Calculations on wurtzite AlN with 12.5% Be and 12.5% Si on the cation sublattice (no applied stress, one SQS realization with cell contents Al36Be6Si6N48) with LDA (remark: the same calculation in r2SCAN+rVV10 missed its lab check) yield an electromechanical coupling factor kt² of 6.2 %.

Calculations on carbon-doped germanium (Fd-3m) with a substitutional dopant concentration of 8.1×10²⁰ cm⁻³ (1.85 at.%) (neutral dopants in a periodic supercell, undoped r2SCAN lattice parameters, without SOC, CBM taken at L) with r2SCAN (remark: the same calculation in HSE06 missed its lab check; the band edge that is followed isn't the host's outermost in this method; the doped cell is a semimetal) yield a theoretical bandgap shift upon doping, measured between the host-like band edges of -0.211 eV.

Calculations on an O atom (bonded to 2 In and 1 Ga; 3.78 Å from the defect) at interstitial H (charge +1; as a hydroxyl; nearest metals Ga at 2.4 Å, In at 2.4 Å, Zn at 2.5 Å, Ga at 2.6 Å and Ga at 2.9 Å) in amorphous In-Ga-Zn oxide (In:Ga:Zn = 2:3:1) with r2SCAN (remark: such values missed their lab check; a learned potential made the glass; the sign means little, as η is near 1) yield a C_Q (e²qQ/h) of ¹⁷O of 4.30 MHz and a quadrupolar asymmetry parameter ηQ of 0.94.

With ωB97X-D3(BJ), we obtain for gaseous CF3CF=CHF (name: (Z)-1,2,3,3,3-pentafluoropropene) a minimum Hirshfeld charge on a single F atom of -0.07 e, a most positive Hirshfeld charge on a single F atom of -0.06 e, a total Hirshfeld charge of the CH moiety of 0.11 e, a min. Hirshfeld charge, single C atom (no C–H bond) of -0.01 e and a max. Hirshfeld charge per C atom bearing no H of 0.21 e.

With harmonic transition-state theory on RPBE//rev-vdW-DF2, we obtain for *AlCl → *Al + *Cl on the mixed Al/Ir-terminated IrAl(110) surface a log10 of the rate constant of the forward reaction in s⁻¹ at 200 °C of -3.3, a log10 of the rate constant of the forward reaction in s⁻¹ at 300 °C of -0.6, a log10 of the rate constant of the forward reaction in s⁻¹ at 400 °C of 1.3, a log10 of the reverse rate constant in s⁻¹ at 300 °C, per site at unit coverages of 11.8 and a log₁₀ of the surface reaction probability per collision from the gas phase at 300 °C of 0.0.

Calculations on the H2O2 + GeH(GeH3)(SiH3)2 reaction yielding H2O + GeH(GeH3)(SiH3)(OSiH3) in water (in pure water, 1 M undissociated molecules, continuum solvation only) with ωB97M-V/C-PCM//B3LYP-D4 (remark: checked against only a few measurements) yield a reaction free energy at 25 °C of -410.0 kJ/mol.

With LAK on r2SCAN geometries, we obtain for an In atom (bonded to 5 O; 3.60 Å from the defect) at interstitial H (charge -1; as H on metal; nearest metals In at 1.9 Å, In at 2.3 Å, In at 2.9 Å, Ga at 3.1 Å and Ga at 3.4 Å) in amorphous mixed oxide of indium, gallium and zinc in the atomic proportions 10:1:1 (remark: such values missed their lab check, which had only other elements; a learned potential made the glass; usually not the lowest form at this charge) a nuclear quadrupole interaction constant C_Q(¹¹⁵In) of 244 MHz.

With r2SCAN, we obtain for wurtzite AlN with Zn on 16.7% of the cation sites and Zr on 16.7% of the cation sites ((0001) film at +3% biaxial strain, one quasi-random Al32Zn8Zr8N48 cell) (remark: the same calculation in r2SCAN+rVV10 missed its lab check) an ion-clamped dielectric constant perpendicular to c of 5.27 and an ε∞,∥ of 5.46.

With HSE06, we obtain for O migration by the vacancy mechanism in wurtzite GaN in P63mc (path: the lowest for long-range travel within one plane, on N's site, paired with a vacancy of N, charge +2) (remark: the pair may not be bound; a rival form or path lies close; not checked against measurements) a migration volume (positive if pressure raises the barrier) of 6.8 Å3, a rate of change of the diffusion barrier with equibiaxial tensile strain in the (001) plane of -96 meV/%, a smallest signed change in migration barrier per unit tensile strain over all orientations, uniaxial stress along [100] of -35 meV/% and a max. dE_m/dε over orientations (uniaxial stress ∥ [100], tensile ε > 0) of -31 meV/%.

Calculations on a C atom (in C13H17HfO; bonded to 3 C and Hf; one of 2 alike) of the adsorbed product of the step Si-H* + Hf(MeCp)2Me(OMe) → Si-Hf(MeCp)2(OMe)* + CH4 on Si(100)-(2×1):H with H–Si–Si–H dimers (coverage 0.85 × 10¹⁴ cm⁻²) with HSE06 ΔSCF on r2SCAN+rVV10 geometries (remark: not checked against measurements; the product may have lower forms) yield a core-level C 1s binding-energy shift (relative to C bonded to 3 C and Hf in gaseous Hf(MeCp)2Me(OMe)) of -0.24 eV.

Calculations on the CCO/Ir(111) adsorption system with rev-vdW-DF2 (remark: this method missed its lab check) yield a formation energy E_f with respect to gaseous CH4, H2O and H2 of 2.71 eV.

With LDA, we obtain for wurtzite AlN with Y on 16.7% of the cation sites (stress-free, one quasi-random Al40Y8N48 cell, uniform polarization reversal through the layered hexagonal structure) (remark: the same calculation in r2SCAN+rVV10 missed its lab check; real films switch at far lower fields) an intrinsic Ec from the steepest slope of the path (forward) of 23.5 MV/cm and an intrinsic coercive field from the maximum slope of the switching path, backward of 23.2 MV/cm.

Calculations on a Si atom (bonded to 1 H at 1.50 Å and 4 O at 1.65 to 1.78 Å; bonded to the added H; 5.1 Å into the amorphous SiO2 from the interface) at interstitial H (charge -1; 6.0 Å into the amorphous SiO2 from the interface) in a stack of SiO2 on Si(111) with HSE06 ΔSCF (remark: atoms' shifts narrowly missed their lab check; one small model of the interface; the frozen core made Si's shifts 12% too large in test molecules; includes this model's interface dipole) yield a binding-energy shift of the Si 2p photoemission line from its mean position in the defect-free Si interior of 1.80 eV.

Calculations on the surface reaction CCHO* + O* ⟶ CCO* + OH* on the Ru(10-15) slab with harmonic transition-state theory on rev-vdW-DF2 (remark: this method missed its lab check on barriers) yield a log10 of the forward rate constant in s⁻¹ at 200 °C, per site at unit coverages of -8.4, a log10 of the forward rate constant in s⁻¹ at 300 °C, per site at unit coverages of -4.6, a log10 of the forward rate constant in s⁻¹ at 400 °C, per site at unit coverages of -1.9 and a log10 of the reverse rate constant in s⁻¹ at 300 °C, per site at unit coverages of -1.3.

Calculations on the H_{i}–C_{O} pair in ordered Hf0.5Zr0.5O2 in Pc, #7 (ordered alloy, ground-state structure in each charge state) with HSE06 (remark: not checked against measurements) yield a hydrostatic strain-induced shift in formation energy for charge state q = -1 at ΔV/V = -1.5%, with EF at the valence band maximum of 150 meV, a hydrostatic strain-induced shift in formation energy for charge state q = -1 at ΔV/V = +1.5%, with EF at the valence band maximum of -138 meV, a formation enthalpy change of the defect in charge state -1 with -2% equibiaxial strain in the (001) plane, Fermi energy at the valence-band edge of 203 meV, a formation enthalpy change of the defect in charge state -1 with +2% equibiaxial strain in the (001) plane, Fermi energy at the valence-band edge of -172 meV, a change in defect formation energy at -1% strain under uniaxial stress along [100], charge state -1, Fermi level at the VBM of 19 meV and a change in defect formation energy at +1% strain under uniaxial stress along [100], charge state -1, Fermi level at the VBM of -17 meV.

Calculations on (cyclopentadienyl)tris(dimethylamido)hafnium adsorbed on OH-terminated amorphous TiO2 (4.1 OH nm⁻²) (supercell area of 1.46 nm²) with transition-state theory on HSE06-D3(BJ)//r2SCAN+rVV10 (remark: not checked against measurements; one patch of a glass that a learned potential made; the adsorbed molecule has a nearly broken bond) yield a kB T² d ln k_des/dT for molecular desorption at 250 °C of 1.82 eV, a log10 k_des (k_des in s⁻¹) for desorption of the intact molecule at 150 °C of 0.4, a log10 k_des (k_des in s⁻¹) for desorption of the intact molecule at 250 °C of 4.6, a log10 k_des (k_des in s⁻¹) for desorption of the intact molecule at 350 °C of 7.4 and a log10 k_des (k_des in s⁻¹) for desorption of the intact molecule at 450 °C of 9.4.